We ran PBEsol on neptunium disilicide [C2/c] (+1.5% equibiaxial strain in (001)) and found that its longest distance from Np to its first shell of neighbours is 3.048 Å and its strain normal to the (001) plane is -1.153 %.